First-principles data

When a (210)-oriented cubic O3RaTa surface in Pm-3m, cubic is calculated with r2SCAN+rVV10, the surface formation energy is 1.5 J/m².